First-principles data

crystal	space group	system	theory	remark	enthalpy of formation [eV/atom]
TiMnFe$_2$Ir$_2$Al$_2$	I-4, No. 82	-	GGA-PBEsol	-	-0.56
Na$_2$TlPO$_4$	I-42m, No. 121	-	r²SCAN	-	-2.16
ZnAl$_2$SnO$_6$	R3, No. 146	R3 order with 77% unlike pairs	revTPSS	doubtful: it includes the strain energy of another functional's geometry	-2.28
GeSiO$_3$	Pm-3m, No. 221	-	TM	-	-1.87